Calculated properties

According to a mean-field microkinetic model on RPBE//rev-vdW-DF2 (worse than guessing on published processes), thermal ALD of Cu on Cu(111) from Cu(P(CH3)3)Cp, then O2, then NH3 (doses: 10 Pa for 2 s then 100 Pa for 10 s then 100 Pa for 10 s, with 5 s purges) (remark: this model missed its lab check; the precursor already loosens a ligand as it lands; the model has no sink for the precursor's carbon, so any that stays limits growth; saturation is unsure, as dense layers rebuild the surface; no growth of Cu, with solid Cu2O favoured; that may be false, as this functional puts deposition too far uphill) has a net Cu GPC at 100 °C of 0.00 atoms/nm².